Computed values

- Ta<sub>3</sub>Mg in Pm-3n: WC electronic density of states near the Fermi level (within about 0.2 eV) 1.325 states/eV per atom
- CeLaCo<sub>2</sub>Si<sub>2</sub> in P4mm, +1% biaxial strain parallel to (001): DFT-PBEsol (remark: doubtful) electronic density of states near the Fermi level (within about 0.2 eV) 1.269 states/eV per atom, DOS spin polarization near E<sub>F</sub> 71.00 %
- YPtGa in P-62m: DFT-PBEsol electronic density of states near the Fermi level (within about 0.2 eV) 0.675 states/eV per atom
- Y<sub>2</sub>AuCuSb<sub>4</sub> in P-4m2: optB88-vdW electronic density of states near the Fermi level (within about 0.2 eV) 0.305 states/eV per atom
- PtNiGeSi in P2<sub>1</sub>/m, +3% [010] uniaxial strain, lateral dimensions fixed: revTPSS electronic density of states near the Fermi level (within about 0.2 eV) 0.377 states/eV per atom
- La2AgZnSb4 in P-4m2, -3% biaxial strain in the (001) plane: DFT-PBE electronic density of states near the Fermi level (within about 0.2 eV) 0.237 states/eV per atom, strain energy per atom 17.10 meV/atom, mean in-plane stress σ<sub>∥</sub> (positive = tensile) -3.460 GPa
- BaCuSb in P6<sub>3</sub>/mmc, under 1 GPa: DFT-PBEsol electronic density of states near the Fermi level (within about 0.2 eV) 0.150 states/eV per atom
- SrHfRu<sub>4</sub>Si<sub>4</sub> in C2/m, -0.8% biaxial strain parallel to (010): DFT-PBEsol electronic density of states near the Fermi level (within about 0.2 eV) 0.487 states/eV per atom, strain energy per atom 1.775 meV/atom, mean in-plane stress σ<sub>∥</sub> (positive = tensile) -2.131 GPa
- Ni<sub>3</sub>Ag<sub>3</sub>Sn<sub>2</sub> in Pm: DFT-PBEsol electronic density of states near the Fermi level (within about 0.2 eV) 0.480 states/eV per atom
- FeCoPdNi in Pmmm, +2.4% shear deformation between [001] and [100]: DFT-PBE electronic density of states near the Fermi level (within about 0.2 eV) 0.670 states/eV per atom, DOS spin polarization near E<sub>F</sub> -58.41 %, maximum spin magnetic moment on a single atom 2.897 Bohr magnetons, strain energy per atom 2.748 meV/atom, σ<sub>shear</sub> 2.943 GPa
- AlB2-type CaSi<sub>2</sub>: DFT (LDA) electronic density of states near the Fermi level (within about 0.2 eV) 0.509 states/eV per atom, average electron speed at the Fermi level 6.792 10⁵ m/s
- TaOS in Pmn2<sub>1</sub>: LAK electronic density of states near the Fermi level (within about 0.2 eV) 0.439 states/eV per atom
- Sr<sub>2</sub>FeNbO<sub>6</sub> in P4/mmm, +4.5% biaxial strain parallel to (110): DFT-PBEsol electronic density of states near the Fermi level (within about 0.2 eV) 0.241 states/eV per atom, DOS spin polarization near E<sub>F</sub> -45.55 %, maximum spin magnetic moment on a single atom 3.287 Bohr magnetons, strain energy per atom 35.67 meV/atom, mean in-plane stress σ<sub>∥</sub> (positive = tensile) 9.876 GPa
- Ga<sub>2</sub>AlPSb<sub>2</sub> in P3m1: PBEsol+SOC electronic density of states near the Fermi level (within about 0.2 eV) 0.040 states/eV per atom
- FeCoB2 in Pmn21, +3% uniaxial strain along [010], other dimensions held: DFT-PBEsol electronic density of states near the Fermi level (within about 0.2 eV) 0.608 states/eV per atom, DOS spin polarization near E<sub>F</sub> -65.46 %, maximum spin magnetic moment on a single atom 1.230 Bohr magnetons, uniaxial stress (tension positive) 10.96 GPa
- face-centered cubic Sc: revPBE electronic density of states near the Fermi level (within about 0.2 eV) 2.064 states/eV per atom, average electron speed at the Fermi level 2.532 10⁵ m/s